Computed values

Formula; Symmetry; System; Functional; Remark; Energy relative to the P1 order with 58% unlike pairs [meV/atom]
ordered RhAl0.625Ga0.375; P1; 50% unlike-species pairs, P1 ordering; vdW-DF3-opt1; doubtful: it includes the strain energy of another functional's geometry; -0.501
Fe2Si8As3P5; P1; 47% unlike-species pairs, P1 ordering; PET-OMat-S (machine-learned potential); -; 5.030